With HSE06, we obtain for BaAs2O6 (space group C2/c) a calculated E_g (direct) of 5.00 eV and a calculated SOC-corrected band gap of 5.00 eV.